First-principles data

r²SCAN run on KTlBa2Br6 (R3) (remark: doubtful: two programs disagree under PBEsol) finished: hole effective mass (harmonic mean over directions) = 8.020 m_e